SnCu8Ge (P422) by DFT-PBEsol (remark: doubtful: the cell and its end members may not have kept one structure) -> energy of mixing from Cu4Ge and Cu4Sn in the P4/nbm structure 16.93 meV/atom